One impact of a neutral 50 eV Ar atom on adsorbate-free W(110) (incident axis tilted 30° from the surface normal, two top-layer W atoms 1.73 and 0.96 Å off axis, slab T = 0 K, at the time step of largest force on the projectile) was studied in PBEsol on r2SCAN geometries (remark: not checked against measurements; one trajectory, not a mean), where its system potential energy measured from that of the unperturbed target and the free projectile equals 32.01 eV.
Within r2SCAN on HSE06 geometries, F on O's site next to Sc on Hf's site in HfO2 (Pca21) (charge -1, spin 1/2, on the O site with 3 Hf at a mean 2.10 Å, about C1 symmetry, nucleus: F with 1 Sc at 2.14 Å and 2 Hf at 2.18 to 2.32 Å, part of the defect, 2.32 Å from the atom with the most spin) (remark: this charge is never the stable one; the electron may be partly the host's own; in a test radical the isotropic part was over 25% off the all-electron value) is found to have a ¹⁹F isotropic hfc constant of 271 MHz and an anisotropic ¹⁹F hyperfine constant b (A∥ = a + 2b) of 36.0 MHz.
Sc on Al's site in alpha-Al2O3 (R-3c) (in its lowest form at each charge) was studied in HSEsol (remark: the supercell may bias an open shell's anisotropy; not checked against measurements), where its strain derivative of the defect formation energy, dE_f/dε, for biaxial tension in the (001) plane, q = +1, EF at the VBM equals -184 meV/%, its strain derivative of the defect formation energy for uniaxial stress along [100] (tensile strain positive), charge state +1, EF at the VBM, minimum over defect orientations equals -70 meV/% and its max ∂E_form/∂ε for [100] uniaxial stress, tension positive, maximum taken over orientations, charge state q = +1, εF = VBM equals -59 meV/%.
Within r2SCAN+rVV10, a gain peak (mostly the antisymmetric C-H stretch of CH3 bonded to Al) in the infrared difference spectrum (after less before, reacting groups only, field normal to the surface, 20 cm-1 line width) of the step O-H* + AlMe3 → O-AlMe2* + CH4 on amorphous InGaZnO4 with 6.9 OH per nm² (1.2 nm² cell) (remark: such values missed their lab check in r2SCAN+rVV10; one small patch, and a learned potential made the glass; the product may have lower forms) is found to have an ω_harm of 3058 1/cm.
CH₃CH₂NHCH₃ adsorbed on the Co/Si-terminated CoSi₂(110) surface was studied in optB88-vdW//rev-vdW-DF2 (remark: the same calculation in rev-vdW-DF2 missed its lab check on binding energies), where its ΔG_ads (harmonic approximation, 200 °C, 10 Pa) equals 0.04 eV, its ΔG_ads (harmonic approximation, 300 °C, 10 Pa) equals 0.30 eV and its ΔG_ads (harmonic approximation, 400 °C, 10 Pa) equals 0.56 eV.
Within r2SCAN on r2SCAN+rVV10 geometries, the reaction Ge-Se + HBr → Ge-Br + H-Se of one molecule with one Ge-Se bond in amorphous phase of GeSe₂ (representative scissile bond of 2.65 Å, attacked Ge center 3-fold coordinated by Se, departing Se 3-fold by Ge, angled 97° and 105° from that bond) (remark: the same calculation in r2SCAN+rVV10 missed its lab check on reaction energies; a learned potential made the glass; the attacked bond doesn't fully break) is found to have an energy change on reaction, starting from the free gas and the gas-free glass (negative when favoured) of 0.99 eV.
Ru(CO)₅/Al-terminated RuAl(100) with an H precoverage of 16.1 nm⁻² (supercell area of 1.61 nm²) was studied in rev-vdW-DF2 (remark: this method missed its lab check on clean surfaces), where its surface binding energy of the adsorbate, Eb (negative if bound) equals -2.64 eV and its change in adsorption energy relative to the clean surface (positive = weaker binding) equals -0.46 eV.
dissociation of adsorbed CH₂CHCH₂ into adsorbed CH₂CHCH and adsorbed H on Ni-terminated δ-Ni₂Si(100), axes ordered b < a < c, at a SiCl precoverage of 5.7 nm⁻² (supercell area of 1.05 nm²) was studied in optB88-vdW//rev-vdW-DF2 (remark: not checked against measurements; the layer rearranges into a higher form than its reference, and a lower one may exist), where its reaction energy with each species adsorbed separately equals 0.50 eV.
An O atom (neighbours Ga at 1.87 Å (which has 5 O), Ga at 2.10 Å (5 O), In at 2.18 Å (6 O)) in amorphous oxide with a metal composition of In:Ga:Zn = 1:4:1 (quenched structure 5, no defects, broadening of 1 eV, energy axis shifted so the ZnO peak matches experiment) was studied in r2SCAN with a full core hole (remark: such values missed their lab check; a learned potential made the glass), where its X-ray absorption onset E_onset at the O K edge (0.25 Mb criterion) equals 531.66 eV, its centroid energy of the O K-edge absorption spectrum between 528 and 548 eV equals 538.05 eV, its O K-edge XANES peak energy (peak 1 of 3) equals 533.6 eV, its O K-edge XAS peak position (peak 2 of 3) equals 536.7 eV and its O K-edge absorption peak energy (3rd of 3 peaks) equals 538.5 eV.
Within optB88-vdW//rev-vdW-DF2, the acac-release step BHOC(CH₃)(CHC(CH₃)(O))* ⟶ acac* + BH* at the Rh(100) surface (acac: acetylacetonate) (remark: not checked against measurements; a bond is so stretched that an adsorbate may be little more than its pieces) is found to have a reaction energy with each species adsorbed separately of -0.27 eV.
The recoil ejection of AlF from the surface of AlN(0001) covered with ¾ F per top-layer Al (single trajectory, recoil energy 13.59 eV, whole AlF group kicked along the outward surface normal, 3 Al–N bonds to the surface, group's Al atom 1.67 Å below the topmost atom, 1.00 nm² cell, 0 K) was studied in r2SCAN molecular dynamics, where its kinetic energy of AlF along the surface normal at t = 99.92 fs equals 1.11 eV and its kinetic energy of AlF along the surface normal at t = 122.37 fs equals 1.06 eV.
Within TASK on r2SCAN geometries, Si3Ge (P-4m2) with Mg on 6.25% of the Ge sites (7.5×10²⁰ cm⁻³) (ordered alloy, periodic array of neutral dopants, at the undoped r2SCAN lattice, no spin-orbit coupling) (remark: not checked against measurements; its carriers are neither clearly free nor bound; the valence band edge is ill-defined) is found to have a theoretical average position of the impurity-derived gap band with respect to the valence band top of 0.09 eV, a theoretical lower edge of the impurity band (IB) in the bandgap relative to EV of -0.18 eV, a theoretical maximum energy of the in-gap impurity band (IB), referenced to Ev of 0.30 eV, a proportion of in-gap impurity band states occupied by electrons of 26 %, a percentage magnesium character of the dopant-induced band in the gap of 4 % and a combined contribution of the sites adjacent to the Mg dopant to the in-gap defect band of 28 %.
[Ce(H₂PO₄)₂(H₂O)₇]²⁺ dissolved in water (tricapped trigonal prismatic, singlet, ligand bound by 2 phosphoryl O, protonated at phosphoryl O ×4; ligand, in any protonation state: phosphate) was studied in ωB97M-V/SMD//B3LYP-D4 with no outer waters, where its minimum Ce–O(phosphoryl) Wiberg bond order equals 0.82, its highest Wiberg bond order from Ce to the ligand's phosphoryl O equals 0.90, its minimum cerium–water Wiberg bond index equals 0.28 and its greatest Ce–Ow Wiberg index among the water ligands equals 0.41.
Within r2SCAN+rVV10//rev-vdW-DF2, the reaction MoCp(CO)2(NO)* → MoCp(CO)(NO)* + CO* on Mo(110) precovered with 9.1 NH per nm² (1.75 nm² cell) (remark: the same calculation in rev-vdW-DF2 missed its lab check on clean surfaces' barriers; the layer has a lower arrangement that the search missed; the barrier may be too high, as the path starts above the reactants' lowest state) is found to have a forward activation barrier from the adsorbed reactant of 1.44 eV, a transition-state energy relative to the gas-phase reactant of -4.49 eV and a transition-state destabilization relative to the clean surface, both energies referenced to the gas (positive = less stable) of 1.75 eV.
A C atom (bonded to 3 F and C; one of 2 alike) of intact adsorbed hexafluoroacetylacetone (enol) on bare Cu(100) (coverage 0.99 per nm²) was studied in r2SCAN on r2SCAN+rVV10 geometries, where its initial-state Bader charge of C (no core hole) equals 1.81 e, its QTAIM charge of C in the presence of the core hole, including the hole's charge equals 0.80 e, its core-hole-induced increase in the adsorbate's Bader electron count (overestimates CT) equals 0.61 and its spread of initial-state C 1s binding-energy shifts over like sites (maximum minus minimum) equals 0.21 eV.
Within r2SCAN ΔSCF, a Ga atom (neighbours O at 1.80, 1.81, 1.86 and 1.89 Å; nearest metal Ga at 2.96 Å) in amorphous Ga-Zn oxide (Ga:Zn = 2:1) (defect-free, quenched sample 4) (remark: not checked against measurements; a learned potential made the glass) is found to have a ΔEB(Ga 2p) with respect to the pristine-film Ga average of -0.03 eV.